Fe2Al3Ga (space group C2), +0.5% biaxial strain in the (001) plane
functional: DFT-PBEsol
remark: without LO-TO splitting
highest optical phonon frequency at Γ: 483 cm^-1

zinc-blende aluminium phosphide, [111] axis strained uniaxially by +1.2%
functional: DFT (LDA)
average volume per atom: 20 Å^3/atom

MgLaCuP2 (space group P3m1)
functional: hybrid DFT (HSE06)
computed band gap: 1.0 eV

C6Br4O6Ru2 (space group C2/m)
functional: HSE06+D3(BJ)
min. optical phonon freq. at Γ (imag. as negative): 31.78 cm^-1

SnHgNa2SeS3 (space group P1)
functional: SevenNet-0 (machine-learned potential)
average volume per atom: 29 Å^3/atom

Ag3Li3Sb2O8 (space group R3)
functional: DFT (r2SCAN)
conduction-band effective mass: 0.36 m0

alpha-strontium metasilicate, +1.6% (100) biaxial strain, out-of-plane dimension fixed
functional: vdW-DF-C09
computed band gap: 4.5 eV

Ga2AlIn3P6 (space group C2/m)
functional: DFT-PBEsol
electronic density of states near the Fermi level (within about 0.4 eV): 0.480 states/eV per atom
G_Hill: 30.00 GPa
E_VRH: 81.16 GPa
frequency of the highest optical mode at Γ in the computed cell: 286.2 cm^-1
VRH Poisson's ratio: 0.353
polycrystalline P-wave velocity: 5.002 km s⁻¹

ThLaN2I (space group P21/m)
functional: DFT-PBEsol
K_0: 50 GPa

Na2Cs2OAt2 (space group I4/mmm)
functional: PBE0
computed band gap: 3.1 eV

Al3CuP2Se2 (space group P-4m2), under biaxial strain of +2% in the (001) plane
functional: PET-OMat-S+D3(BJ) (machine-learned potential)
elastic strain energy: 5.250 meV/atom
avg. in-plane stress (+ = tension): 1.970 GPa

sulphur (space group Cmcm), external pressure of 6 GPa
functional: DFT (LDA)
min. optical phonon freq. at Γ (imag. as negative): 106.6 cm^-1

TaMoCo2 (space group Cmmm)
functional: LAK
ΔH_f: 0.3 eV per atom

Pb2LaTaO6 (space group R-3)
functional: hybrid DFT (HSE06)
computed band gap: 3.9 eV

SrAgGa2Sn (space group Imm2)
functional: SevenNet-l3i5 (machine-learned potential)
G_Hill: 11.24 GPa
E_VRH: 31.28 GPa
VRH Poisson's ratio: 0.391
polycrystalline P-wave velocity: 3.162 km s⁻¹
polycrystalline shear wave velocity: 1.337 km s⁻¹
Debye temperature from elastic constants: 156.1 K

GeSi3O8 (space group C2/m)
functional: DD-r2SCANH
computed band gap: 7.7 eV

ScAsS2 (space group P1)
functional: DFT (r2SCAN)
remark: without LO-TO splitting
highest optical phonon frequency at Γ: 375 cm^-1

IrLaPoO6 (space group P312)
functional: DFT-PBEsol
ΔH_f: -1.6 eV per atom

Ti2ReB2 (space group P4/mbm)
functional: DFT-PBEsol
ab-plane electron-phonon resistivity at 300 K: 16.75 micro-ohm cm
c-axis electron-phonon resistivity at 300 K: 5.322 micro-ohm cm
total EPC strength λ: 0.179
mean free path l_e of conduction electrons at 300 K: 20.88 nm

CuBS2 (space group I-42d), +2.25% (100) biaxial strain, out-of-plane dimension fixed
functional: DFT-PBEsol
remark: without LO-TO splitting
highest optical phonon frequency at Γ: 623 cm^-1

Ca3At2I4 (space group P-1)
functional: r2SCAN+rVV10
computed band gap: 3.9 eV

AlZnAgSc (space group F-43m)
functional: hybrid DFT (HSE06)
min. optical phonon freq. at Γ (imag. as negative): 120.1 cm^-1

In4P2AsSb (space group P3m1), under biaxial strain of -1% in the (0001) plane
functional: PET-OMAD-S (machine-learned potential)
remark: without LO-TO splitting
highest optical phonon frequency at Γ: 312 cm^-1

ZnHg2Cd2Te5 (space group Imm2)
functional: DFT (LDA)
hole effective mass m_h* harmonically averaged over directions: 0.078 m0